First-principles data

We ran GGA-PBEsol on fcc Cu Σ3(111)[1$\bar{1}$0] symmetrical tilt grain boundary with Si solute (1 solute atom per 0.66 nm²) (remark: the same calculation in r2SCAN missed its lab check) and found that its segregation energy at the most stable site, relative to a substitutional site in bulk Cu (negative = favorable segregation) is -0.02 eV.